Simulation summary

monoclinic Sr2CdGe2O7 in #15 / r²SCAN / formation energy from the elements: -2.25 eV per atom
Ca7Sb3ON in I4mm / r²SCAN+rVV10 / calculated smallest valence-to-conduction band separation at the same k-point: 0.99 eV
eitelite Na2Mg(CO3)2 / r²SCAN+rVV10 / mass density: 2.81 g/cm³ / energy above the lowest-energy combination of other phases: -9 meV atom⁻¹ / crystal binding energy relative to isolated atoms: 5.40 eV per atom [observed: density 2.729 g/cm³ (288 K)]
TlReO4 in Cmcm / HSE06 / calculated smallest valence-to-conduction band separation at the same k-point: 4.51 eV